{"compound": "orthorhombic PbFeO(BO₃)", "space_group": "Pnma", "system": "at 300 K", "method": "r²SCAN+U", "median mean free path of heat-carrying phonons [nm]": 37, "median speed of heat-carrying phonons [km/s]": 2.1, "median lifetime of heat-carrying phonons [ps]": 16}
{"compound": "trigonal CsNaPH", "space_group": "P3m1", "method": "r²SCAN+rVV10", "specific heat capacity at constant volume cV (T = 298 K) [J/g·K]": 0.451}
{"compound": "Bi2MgPdO6", "space_group": "P21/c", "method": "r2SCAN meta-GGA", "effective LO phonon energy ħω_LO [meV]": 47}
{"compound": "monoclinic AgCO₃", "space_group": "C2/c", "method": "r²SCAN and HSE06", "wavenumber of the most intense infrared band [cm⁻¹]": 1305, "absolute infrared intensity of the most intense band [km/mol]": 3364, "total intensity of the IR-active modes [km/mol]": 6605, "highest LO frequency of the IR-active modes [cm⁻¹]": 1508}
{"compound": "triclinic ordered Hf₀.₈₇₅Zr₀.₁₂₅O₂", "space_group": "P1", "system": "holes", "method": "r²SCAN + SOC", "S at carrier concentration 1e+18 cm⁻³ and T = 300 K [μV K⁻¹]": 632, "S at carrier concentration 1e+19 cm⁻³ and T = 300 K [μV K⁻¹]": 435, "S at carrier concentration 1e+20 cm⁻³ and T = 300 K [μV K⁻¹]": 249, "S at carrier concentration 1e+21 cm⁻³ and T = 300 K [μV K⁻¹]": 117}
{"compound": "orthorhombic MnSeO₄", "space_group": "Cmcm", "system": "at 600 K", "method": "r²SCAN+U", "κL [W m-1 K-1]": 2.3, "lattice thermal conductivity without isotope scattering [W m-1 K-1]": 2.3, "κph with boundary scattering for 100 nm grains [W m-1 K-1]": 2.0, "lattice component of thermal diffusivity [mm²/s]": 0.82, "constant-volume volumetric heat capacity ρc_v [MJ/(m³ K)]": 2.85, "heat-capacity-weighted anharmonic linewidth (% of frequency)": 5.6}
{"compound": "trigonal MnGeTeO₆", "space_group": "P312", "system": "at 300 K", "method": "r²SCAN+U", "median mean free path of heat-carrying phonons [nm]": 41, "median speed of heat-carrying phonons [km/s]": 3.4, "median lifetime of heat-carrying phonons [ps]": 11}
{"compound": "triclinic manganese vanadium sulfide Mn₂VS₄", "space_group": "P1̄", "system": "at 600 K", "method": "r2SCAN meta-GGA", "50% quantile of the κL-weighted phonon frequency distribution [cm⁻¹]": 60, "90% quantile of the κL-weighted phonon frequency distribution [cm⁻¹]": 148}
{"compound": "BaPd3Zn2", "space_group": "P6/mmm", "method": "r2SCAN meta-GGA", "relative increase in electrical resistivity with temperature at 300 K [% per K]": 0.35, "specific electrical resistance at 77 K [uOhm cm]": 1.9, "lowest 8 nm nanowire resistivity among the three axes at 300 K [uOhm cm]": 10, "current-weighted MFP at 300 K [nm]": 17, "Drude lifetime τD at T = 300 K [fs]": 20, "carrier thermal conductivity at 300 K according to the Wiedemann–Franz law [W m-1 K-1]": 74}
{"compound": "trigonal bismuth tin sulfide Bi₂Sn₅S₈", "space_group": "P3̄m1", "method": "HSE06 + SOC", "intrinsic carrier concentration ni at T = 300 K [cm^-3]": 2.5e+19, "intrinsic carrier concentration ni at T = 600 K [cm^-3]": 5e+19, "intrinsic carrier concentration ni at T = 900 K [cm^-3]": 7.8e+19}
{"compound": "orthorhombic yttrium aluminum carbide YAlC", "space_group": "Cmcm", "system": "holes", "method": "r²SCAN + SOC", "remark": "The undoped crystal's own electrons and holes change the coefficient by 10 μV/K or more up to 10²¹ per cm³ at 300 K, up to 10²¹ at 600 K and up to 10²¹ at 900 K, and the second set's often at heavier doping and lower temperature too. Those values, of which some even have their sign reversed, hang on the overlap, and on giving electrons and holes the same relaxation time. r2SCAN can close a real gap. HSE06 gives these bands no gap", "S at carrier concentration 1e+18 cm⁻³ and T = 900 K [μV K⁻¹]": -17, "S at carrier concentration 1e+19 cm⁻³ and T = 900 K [μV K⁻¹]": -17, "S at carrier concentration 1e+20 cm⁻³ and T = 900 K [μV K⁻¹]": -17, "S at carrier concentration 1e+21 cm⁻³ and T = 900 K [μV K⁻¹]": -3}
{"compound": "monoclinic Sb₂OSeS", "space_group": "C2/m", "system": "holes", "method": "r²SCAN + SOC", "remark": "The undoped crystal's own electrons and holes change the coefficient by 10 μV/K or more up to 10¹⁸ per cm³ at 900 K, and the second set's often at heavier doping and lower temperature too. Those values hang on the gap, and on giving electrons and holes the same relaxation time. r2SCAN usually makes a gap too narrow. HSE06 gives these bands a gap of 1.57 eV", "(S²σ/τ)_max at T = 300 K [×10¹⁰ W/(m K² s)]": 12, "(S²σ/τ)_max at T = 600 K [×10¹⁰ W/(m K² s)]": 24, "(S²σ/τ)_max at T = 900 K [×10¹⁰ W/(m K² s)]": 32}
{"compound": "rhombohedral potassium samarium selenide KSmSe₂", "space_group": "R3̄m", "system": "at 300 K", "method": "r²SCAN+rVV10", "lattice contribution to the thermal conductivity along a within one grain of size 100 nm [W m-1 K-1]": 4.0, "lattice thermal conductivity along the b axis within a single 100 nm grain [W m-1 K-1]": 4.0, "c-axis lattice thermal conductivity of a single 100 nm grain [W m-1 K-1]": 1.6}
{"compound": "monoclinic La₄FeOS₆", "space_group": "Cm", "system": "at 600 K", "method": "r2SCAN meta-GGA", "lattice contribution to the thermal conductivity along a within one grain of size 100 nm [W m-1 K-1]": 0.48, "lattice thermal conductivity along the b axis within a single 100 nm grain [W m-1 K-1]": 0.50, "c-axis lattice thermal conductivity of a single 100 nm grain [W m-1 K-1]": 0.52}
{"compound": "rhombohedral lutetium bismuth oxide LuBiO₃", "space_group": "R3c", "method": "r2SCAN meta-GGA", "E_form [eV atom⁻¹]": -2.53}
{"compound": "Ca4P2Te", "space_group": "I-42d", "system": "at 600 K", "method": "r²SCAN+rVV10", "κL [W m-1 K-1]": 1.1, "lattice thermal conductivity without isotope scattering [W m-1 K-1]": 1.1, "κph with boundary scattering for 100 nm grains [W m-1 K-1]": 1.0, "lattice component of thermal diffusivity [mm²/s]": 0.69, "constant-volume volumetric heat capacity ρc_v [MJ/(m³ K)]": 1.60, "heat-capacity-weighted anharmonic linewidth (% of frequency)": 4.6}
{"compound": "orthorhombic strontium molybdenum nitride Sr₃Mo₂N₆", "space_group": "Imm2", "system": "at 600 K", "method": "r2SCAN meta-GGA", "lattice contribution to the thermal conductivity along a within one grain of size 100 nm [W m-1 K-1]": 4.0, "lattice thermal conductivity along the b axis within a single 100 nm grain [W m-1 K-1]": 1.8, "c-axis lattice thermal conductivity of a single 100 nm grain [W m-1 K-1]": 2.2}
{"compound": "orthorhombic niobium vanadium oxide NbVO₄", "space_group": "Cmm2", "method": "r²SCAN+U", "NN Nb–O separation [angstrom]": 1.92, "NN V–O separation [angstrom]": 1.99}
{"compound": "monoclinic lithium iron tin oxide Li₂Fe₃SnO₈", "space_group": "Cc", "method": "r²SCAN+U", "averaged Li self-IFC [N/m]": 82, "averaged Fe self-IFC [N/m]": 270, "averaged Sn self-IFC [N/m]": 364, "averaged O self-IFC [N/m]": 191}
{"compound": "orthorhombic sodium silver antimonide Na₂AgSb", "space_group": "Cmcm", "system": "electrons", "method": "HSE06 + SOC", "S at carrier concentration 1e+18 cm⁻³ and T = 300 K [μV K⁻¹]": -459, "S at carrier concentration 1e+19 cm⁻³ and T = 300 K [μV K⁻¹]": -271, "S at carrier concentration 1e+20 cm⁻³ and T = 300 K [μV K⁻¹]": -109, "S at carrier concentration 1e+21 cm⁻³ and T = 300 K [μV K⁻¹]": -28}
{"compound": "rhombohedral TeSe₂", "space_group": "R3̄m", "system": "electrons", "method": "r²SCAN + SOC", "remark": "The undoped crystal's own electrons and holes change the coefficient by 10 μV/K or more up to 10¹⁸ per cm³ at 300 K, up to 10¹⁹ at 600 K and up to 10¹⁹ at 900 K, and the second set's often at heavier doping and lower temperature too. Those values hang on the gap, and on giving electrons and holes the same relaxation time. r2SCAN usually makes a gap too narrow. HSE06 gives these bands a gap of 0.21 eV", "(S²σ/τ)_max at T = 300 K [×10¹⁰ W/(m K² s)]": 2.5, "(S²σ/τ)_max at T = 600 K [×10¹⁰ W/(m K² s)]": 11, "(S²σ/τ)_max at T = 900 K [×10¹⁰ W/(m K² s)]": 21}
{"compound": "phenacite-type Ge₃N₄", "system": "holes", "method": "HSE06 + SOC", "S at carrier concentration 1e+18 cm⁻³ and T = 300 K [μV K⁻¹]": 714, "S at carrier concentration 1e+19 cm⁻³ and T = 300 K [μV K⁻¹]": 516, "S at carrier concentration 1e+20 cm⁻³ and T = 300 K [μV K⁻¹]": 318, "S at carrier concentration 1e+21 cm⁻³ and T = 300 K [μV K⁻¹]": 124}
{"compound": "SrPd3O4", "space_group": "Pm-3n", "method": "r2SCAN meta-GGA", "remark": "without LO-TO splitting", "maximum zone-center phonon frequency (no LO-TO splitting) [cm⁻¹]": 535}
{"compound": "rhombohedral ScF₃", "space_group": "R3̄c", "system": "electrons", "method": "r²SCAN + SOC", "S at carrier concentration 1e+18 cm⁻³ and T = 600 K [μV K⁻¹]": -824, "S at carrier concentration 1e+19 cm⁻³ and T = 600 K [μV K⁻¹]": -625, "S at carrier concentration 1e+20 cm⁻³ and T = 600 K [μV K⁻¹]": -427, "S at carrier concentration 1e+21 cm⁻³ and T = 600 K [μV K⁻¹]": -230}
{"compound": "rhombohedral Bi₂Se₃", "system": "electrons", "method": "r²SCAN + SOC", "remark": "The undoped crystal's own electrons and holes change the coefficient by 10 μV/K or more up to 10¹⁸ per cm³ at 300 K, up to 10¹⁹ at 600 K and up to 10¹⁹ at 900 K, and the second set's often at heavier doping and lower temperature too. Those values hang on the gap, and on giving electrons and holes the same relaxation time. r2SCAN usually makes a gap too narrow. HSE06 gives these bands a gap of 0.09 eV", "S at carrier concentration 1e+18 cm⁻³ and T = 300 K [μV K⁻¹]": -157, "S at carrier concentration 1e+19 cm⁻³ and T = 300 K [μV K⁻¹]": -99, "S at carrier concentration 1e+20 cm⁻³ and T = 300 K [μV K⁻¹]": -47}
{"compound": "trigonal Er₂O₂(CN₂)", "space_group": "P3̄m1", "method": "r2SCAN meta-GGA", "specific heat capacity at constant volume cV (T = 298 K) [J/g·K]": 0.309}
{"compound": "Zr2Sb", "space_group": "I4/mmm", "method": "r2SCAN meta-GGA", "total DOS at the Fermi energy calculated with SOC [per eV per atom]": 0.63}
{"compound": "Ta2PtSe7", "space_group": "C2/m", "method": "r²SCAN + SOC", "remark": "The undoped crystal's own electrons and holes change the coefficient by 10 μV/K or more up to 10²⁰ per cm³ at 300 K, up to 10²¹ at 600 K and up to 10²¹ at 900 K, and the second set's often at heavier doping and lower temperature too. Those values, of which some even have their sign reversed, hang on the overlap, and on giving electrons and holes the same relaxation time. r2SCAN can close a real gap. HSE06 gives these bands no gap", "intrinsic carrier concentration ni at T = 300 K [cm^-3]": 2.7e+20, "intrinsic carrier concentration ni at T = 600 K [cm^-3]": 2.9e+20, "intrinsic carrier concentration ni at T = 900 K [cm^-3]": 3.4e+20}
{"compound": "LuTiO3", "space_group": "Pnma", "system": "at 300 K", "method": "r²SCAN+U", "lattice contribution to the thermal conductivity along a within one grain of size 100 nm [W m-1 K-1]": 3.2, "lattice thermal conductivity along the b axis within a single 100 nm grain [W m-1 K-1]": 3.3, "c-axis lattice thermal conductivity of a single 100 nm grain [W m-1 K-1]": 3.0}
{"compound": "monoclinic Na₃Al(HPO₄)(PO₄)(OH)", "space_group": "C2/m", "system": "holes", "method": "HSE06 + SOC", "remark": "The holes are so heavy that they may hop rather than move in bands, which the calculation assumes", "S at carrier concentration 1e+18 cm⁻³ and T = 900 K [μV K⁻¹]": 810, "S at carrier concentration 1e+19 cm⁻³ and T = 900 K [μV K⁻¹]": 611, "S at carrier concentration 1e+20 cm⁻³ and T = 900 K [μV K⁻¹]": 413, "S at carrier concentration 1e+21 cm⁻³ and T = 900 K [μV K⁻¹]": 218}
{"compound": "orthorhombic rubidium silver vanadium sulfide Rb₂AgVS₄", "space_group": "Fddd", "method": "r²SCAN+rVV10", "phonon cut-off frequency ν_max [cm⁻¹]": 482, "centroid of the phonon DOS [cm⁻¹]": 182, "θD (from mean phonon frequency) [K]": 349, "largest phonon DOS gap [cm⁻¹]": 108, "ZPE [meV per atom]": 33.8, "specific heat capacity at constant volume cV (T = 298 K) [J/g·K]": 0.398}
{"compound": "monoclinic Sr₂SiS₄", "space_group": "P2₁/m", "system": "holes", "method": "HSE06 + SOC", "S at carrier concentration 1e+18 cm⁻³ and T = 900 K [μV K⁻¹]": 730, "S at carrier concentration 1e+19 cm⁻³ and T = 900 K [μV K⁻¹]": 532, "S at carrier concentration 1e+20 cm⁻³ and T = 900 K [μV K⁻¹]": 335, "S at carrier concentration 1e+21 cm⁻³ and T = 900 K [μV K⁻¹]": 153}